Computed values

formula; symmetry; system; method; remark; result
NaHF2; Pnnm; neutral hydrogen vacancy defect, 32-atom simulation cell; PBEsol; -; "average outward breathing displacement of the defect's nearest neighbours -0.157 Å; greatest distance moved by any host atom 0.157 Å"
CaYO4; Cm; -; OFR2; -; average DOS within approximately ±0.4 eV of the Fermi level 0.835 states/eV per atom
Mn2Ni4Zn3; C2/m; -; PET-OMat-S (machine-learned potential); -; ΔE_f -0.2 eV atom⁻¹
ScHf3Te8; C2/m; neutral scandium-on-hafnium antisite (site 1 of 2), 24-atom simulation cell; r2SCAN+D3(BJ); doubtful: a label or description may not fit the structure that was computed; "average outward breathing displacement of the defect's nearest neighbours 0.027 Å; greatest distance moved by any host atom 0.032 Å"